HSE06 run on GaAlNP in P3m1, (11-20) surface, 8.6 Å film finished: ionization energy = 5.30 eV
PBEsol run on Ga2InPAs2 in I-4m2, (100) surface, 4.0 Å film finished: ionization energy = 5.01 eV
HSE06@PBE run on ZrSi₃O₈(100) surface in Cmmm, 9.1 Å thick layer finished: ionization energy = 8.10 eV
PBEsol run on Si-I(001) surface, slab thickness 10.9 Å, H-passivated finished: ionization energy = 4.99 eV